Computed values

Compound  Space group  Method  Remark  Result
Li7Ag2  P-31m, #162  GGA-PBEsol  -  lowest optical phonon at the zone centre (negative if imaginary) 80.27 cm⁻¹
Nb3VO8  Pmmm  GGA-PBEsol  doubtful  volume 11.3 Å³/atom